Computed values

Sr₂MoO₄ (Cmce), bands: r2scan, kelvin: 600 by r2SCAN+DMFT on the frontier bands at 600 K, paramagnetic → persistent on-site moment m_loc with the frontier bands treated in DMFT 1.9 μB
CrTi₂O₆ (P4̄2₁m), bands: r2scan, kelvin: 600 by r2SCAN+DMFT on the frontier bands at 600 K, paramagnetic → persistent on-site moment m_loc with the frontier bands treated in DMFT 2 μB
Ba₂ZrMoO₆ (P4/mmm), bands: r2scan, kelvin: 600 by r2SCAN+DMFT on the frontier bands at 600 K, paramagnetic → persistent on-site moment m_loc with the frontier bands treated in DMFT 1.9 μB